First-principles data

Compound, Space group, Functional, Remark, Result
RaHfTeO6, P-31c, r2SCAN, -, electron mass m* in the basal (ab) plane 0.47 m₀; electron mass parallel to the c-axis 1.3 m₀
Li₄SBr₂, "P4₁22, tetragonal", r2SCAN shifted to the HSE06 gap, -, absorption threshold for vertical transitions at α = 1 μm⁻¹ 4.58 eV; calculated offset of the absorption onset above the band gap 0.39 eV; absorption threshold for vertical transitions at α = 10 μm⁻¹ 5.93 eV; direct-transition absorption coefficient α(589 nm) 0.00 per μm; ideal solar conversion efficiency of a 0.5 micron thick PV cell without phonon-assisted absorption 0.0 %
Na2PdSe2, Cmc21, r2SCAN, -, electron occupation of the 4d subshell per palladium atom 9.0; Pd 4d-band center vs. VBM (occupied states) -2.45 eV; electron occupation of the 4p subshell per selenium atom 4.8; Se 4p-band center vs. VBM (occupied states) -2.36 eV
C₈H₁₆Br₂CuN₈O₂, "P2₁/c, monoclinic", r2SCAN+rVV10, -, spin splitting between the valence band edges 0.33 eV; absolute difference between majority- and minority-spin CBM energies 2.02 eV
Al₃AgSr₃Ge₂, "P6̄2m, hexagonal", r2SCAN, -, "plasma frequency 2.72 eV; Fermi velocity v_F (rms) 5.80 ×10⁵ m/s; ρ_0λ product 39.9 ×10⁻¹⁶ Ω m²; ω_p,min 2.60 eV; ħω_p (max) 2.96 eV; figure of merit ρλ along the optimal transport axis 31.1 ×10⁻¹⁶ Ω m²"
Co2Pt, Cm, r2SCAN, -, ΔH_f -0.05 eV per atom
NiTiMg, "P4/nmm, tetragonal", r2SCAN, -, calculated band gap 0.00 eV
VNb₃AgS₈, "R3m, rhombohedral", r2SCAN+rVV10, -, "plasma frequency 1.95 eV; Fermi velocity v_F (rms) 2.63 ×10⁵ m/s; ρ_0λ product 39.9 ×10⁻¹⁶ Ω m²; ω_p,min 0.15 eV; ħω_p (max) 2.38 eV; figure of merit ρλ along the optimal transport axis 26.7 ×10⁻¹⁶ Ω m²"
ScZrZn, Cmcm, r2SCAN, -, reflectance at a wavelength of 450 nm 52 %; reflectance at a wavelength of 550 nm 56 %; reflectance at a wavelength of 633 nm 61 %; reflectance at a wavelength of 650 nm 63 %
Li2CdGeCl6, R3, r2SCAN, -, V_zz at the Cd nucleus 0.89 ×10²¹ V/m²; η_Q(Cd) 0.00; V_zz at the Ge nucleus 0.35 ×10²¹ V/m²; η_Q(Ge) 0.00; magnitude of e²qQ/h at the Ge site 1.64 MHz; highest NQR transition frequency for Ge 0.273 MHz
FeWB₄, "P6̄m2, hexagonal", r2SCAN, -, highest spin moment in any atom-centred sphere 1.57 Bohr magnetons
ordered Cs₀.₅Li₀.₅PmS₂, "Cmcm, orthorhombic", r2SCAN+rVV10 shifted to the HSE06 gap, -, n(0) 2.26; ε_inf 5.09; refractive index at 589 nm 2.38; double refraction at long wavelengths 0.049; birefringence Δn at 589 nm 0.067; absorption threshold for vertical transitions at α = 1 μm⁻¹ 3.12 eV
Mg4Ni7Ge6, Im-3m, r2SCAN, -, shear modulus 77.6 GPa; Young's modulus 192 GPa; negative ratio of transverse to axial strain 0.24; ρ_calc 6.66 g/cm^3; hydrostatic bulk modulus 121 GPa; universal elastic anisotropy (A_U) 0.00
Sr2PmPaS6, P21/c, r2SCAN+rVV10, 4f levels left out, calculated minimum direct energy gap 2.26 eV; calculated band gap with SOC 2.02 eV; calculated lowest direct bandgap including spin-orbit interaction 2.02 eV
SrMgSn, P-62m, r2SCAN, -, reflectance at a wavelength of 450 nm 56 %; reflectance at a wavelength of 550 nm 58 %; reflectance at a wavelength of 633 nm 61 %; reflectance at a wavelength of 650 nm 61 %
MnK₂Cl₅, "I4mm, tetragonal", r2SCAN+U+rVV10, -, Curie temperature 67 K; T_ord (mean field) 86 K; Weiss temperature θ_W 86 K; magnon bandwidth W 22 meV; spin-wave stiffness constant D 82 meV Å²; micromagnetic exchange constant 0.59 pJ/m